DFT results

Hf_Mo in Mo3Si(110) (Si-terminated, site depth 0.6 Å) by rev-vdW-DF2 (remark: this method missed its lab check on pure metals) => substitution energy (Hf taken from solid Hf, Mo returned to solid Mo) -1.12 eV, segregation energy (from the like site 4.1 Å deep, negative if this site is favored) -0.97 eV
copper replacing one molybdenum atom 4.6 Å below the tetragonal MoSi2(110) surface terminated by molybdenum and silicon by RPBE on rescaled rev-vdW-DF2 geometries (remark: the same calculation in rev-vdW-DF2 missed its lab check on pure metals) => substitution energy (Cu taken from solid Cu, Mo returned to solid Mo) 3.10 eV
single nickel solute atom on a substitutional site 1.8 Å below the (100) surface of rhodium by r²SCAN+rVV10 on rescaled rev-vdW-DF2 geometries (remark: the same calculation in rev-vdW-DF2 missed its lab check on pure metals) => substitution energy (Ni taken from ferromagnetic solid Ni, Rh returned to solid Rh) 0.23 eV, segregation energy (from the like site 3.7 Å deep, negative if this site is favored) -0.09 eV
Cu_Rh in RhSi(011) (structure type MnP, Si termination, depth 3.3 Å), indices refer to a cell with b < a < c by BEEF-vdW on rescaled rev-vdW-DF2 geometries (remark: the same calculation in rev-vdW-DF2 missed its lab check on pure metals) => substitution energy (Cu taken from solid Cu, Rh returned to solid Rh) 1.53 eV
substitutional Mg on the Ta site in amorphous Ta50N32O18, mean across local environments, one per site by PBEsol on r²SCAN geometries (remark: not checked against measurements; a learned potential made the glass) => substitution energy (against bulk Mg and bulk Ta) 0.36 eV
single Cu_Al defect in the first atomic layer of RhAl(110) (Al/Rh termination) by BEEF-vdW on rescaled rev-vdW-DF2 geometries (remark: the same calculation in rev-vdW-DF2 missed its lab check on pure metals) => substitution energy (Cu taken from solid Cu, Al returned to solid Al) 1.69 eV, segregation energy (from the like site 4.3 Å deep, negative if this site is favored) -0.06 eV
single indium solute atom on a substitutional site 2.2 Å below the (111) surface of iridium by rev-vdW-DF2 (remark: this method missed its lab check on pure metals) => substitution energy (In taken from gaseous InH3 minus 3/2 H2, Ir returned to solid Ir) -1.55 eV, segregation energy (from the like site 4.4 Å deep, negative if this site is favored) -0.26 eV
single molybdenum solute atom on a substitutional site 2.1 Å below the (0001) surface of ruthenium by rev-vdW-DF2 (remark: this method missed its lab check on pure metals) => substitution energy (Mo taken from solid Mo, Ru returned to solid Ru) -0.61 eV, segregation energy (from the like site 4.2 Å deep, negative if this site is favored) -0.38 eV
single C-for-Ti substitution 0.6 Å deep in the Si/Ti-terminated C54-TiSi2(131) slab, a < b < c setting, C relaxes off-site by r²SCAN+rVV10 on rescaled rev-vdW-DF2 geometries (remark: the same calculation in rev-vdW-DF2 missed its lab check on pure metals; metastable, as a structure with a displaced host atom lies lower) => substitution energy (C taken from gaseous CH4 minus 2 H2, Ti returned to solid Ti) 5.18 eV, segregation energy (from the like site 4.6 Å deep, negative if this site is favored) -1.48 eV
Zn in place of one W atom 2.2 Å below the W(110) surface by rev-vdW-DF2 (remark: this method missed its lab check on pure metals) => substitution energy (Zn taken from solid Zn, W returned to solid W) 1.22 eV, segregation energy (from the like site 4.4 Å deep, negative if this site is favored) 0.09 eV
Nb(110) with one top-layer Nb atom replaced by B, B moves off-site on relaxation by rev-vdW-DF2 (remark: this method missed its lab check on pure metals) => substitution energy (B taken from gaseous BH3 minus 3/2 H2, Nb returned to solid Nb) -0.52 eV, segregation energy (from the like site 4.6 Å deep, negative if this site is favored) -0.66 eV
Ni-terminated δ-Ni2Si(100) with Ag substituted for one Ni atom 0.7 Å below the surface, unit cell with b < a < c, Ag leaves the site during geometry optimization by RPBE on rescaled rev-vdW-DF2 geometries (remark: the same calculation in rev-vdW-DF2 missed its lab check on pure metals; the clean slab may be magnetic) => substitution energy (Ag taken from solid Ag, Ni returned to ferromagnetic solid Ni) 0.67 eV
ferromagnetic Co(0001) with one Co atom at a depth of 1.9 Å replaced by Mo by r²SCAN+rVV10 on rescaled rev-vdW-DF2 geometries (remark: the same calculation in rev-vdW-DF2 missed its lab check on pure metals) => substitution energy (Mo taken from solid Mo, Co returned to ferromagnetic solid Co) 1.26 eV, segregation energy (from the like site 4.0 Å deep, negative if this site is favored) 0.04 eV
W_Ru in RuAl(100) (Al-terminated, site depth 4.3 Å) by rev-vdW-DF2 (remark: this method missed its lab check on pure metals) => substitution energy (W taken from solid W, Ru returned to solid Ru) 1.28 eV
ferromagnetic Ni(111) with one Ni atom at a depth of 4.0 Å replaced by Zn by RPBE on rescaled rev-vdW-DF2 geometries (remark: the same calculation in rev-vdW-DF2 missed its lab check on pure metals) => substitution energy (Zn taken from solid Zn, Ni returned to ferromagnetic solid Ni) -0.34 eV
substitutional B on the W site in amorphous WN, mean across local environments, one per site by PBEsol on r²SCAN geometries (remark: not checked against measurements; a learned potential made the glass) => substitution energy (against bulk B and bulk W) 0.66 eV
single As-for-Al substitution in the terminating Al plane of Al3Ta(110) by BEEF-vdW on rescaled rev-vdW-DF2 geometries (remark: the same calculation in rev-vdW-DF2 missed its lab check on pure metals) => substitution energy (As taken from gaseous AsH3 minus 3/2 H2, Al returned to solid Al) -1.02 eV, segregation energy (from the like site 5.3 Å deep, negative if this site is favored) -1.34 eV
B substituting for one W atom at a depth of 1.2 Å in Si-terminated tetragonal WSi2(112), B moves off-site on relaxation by rev-vdW-DF2 (remark: this method missed its lab check on pure metals; metastable, as a structure with a displaced host atom lies lower) => substitution energy (B taken from gaseous BH3 minus 3/2 H2, W returned to solid W) 2.44 eV, segregation energy (from the like site 5.1 Å deep, negative if this site is favored) -0.90 eV
Cl in place of one Ti atom 4.2 Å below the TiN(100) surface by RPBE on rescaled rev-vdW-DF2 geometries (remark: the same calculation in rev-vdW-DF2 missed its lab check on pure metals; run without spin, though it may be magnetic) => substitution energy (Cl taken from gaseous HCl minus ½ H2, Ti returned to solid Ti) 8.90 eV
Si-terminated ZrSi2(021) surface with one Si atom at 5.6 Å depth replaced by O, axes c < a < b by RPBE on rescaled rev-vdW-DF2 geometries (remark: the same calculation in rev-vdW-DF2 missed its lab check on pure metals) => substitution energy (O taken from gaseous H2O minus H2, Si returned to solid Si) 1.62 eV
Pd in place of one Ni atom 0.3 Å below the Ni/Si-terminated NiSi(111) surface, axes b < a < c by r²SCAN+rVV10 on rescaled rev-vdW-DF2 geometries (remark: the same calculation in rev-vdW-DF2 missed its lab check on pure metals) => substitution energy (Pd taken from solid Pd, Ni returned to ferromagnetic solid Ni) -0.25 eV, segregation energy (from the like site 4.0 Å deep, negative if this site is favored) -0.52 eV
O in place of one Ti atom 4.2 Å below the Al-terminated γ-TiAl(110) surface, indices of the four-atom cell, O relaxes off the site by BEEF-vdW on rescaled rev-vdW-DF2 geometries (remark: the same calculation in rev-vdW-DF2 missed its lab check on pure metals) => substitution energy (O taken from gaseous H2O minus H2, Ti returned to solid Ti) 0.40 eV
Al-terminated Al3Ti(110) surface with one Al atom at 1.1 Å depth replaced by Hf by rev-vdW-DF2 (remark: this method missed its lab check on pure metals) => substitution energy (Hf taken from solid Hf, Al returned to solid Al) 0.51 eV, segregation energy (from the like site 4.0 Å deep, negative if this site is favored) 0.03 eV
substitutional Rh on the W site in amorphous W36Si14N50, mean across local environments, one per site by r2SCAN (remark: not checked against measurements; a learned potential made the glass; the glass settled further at some sites) => substitution energy (against bulk Rh and bulk W) -0.16 eV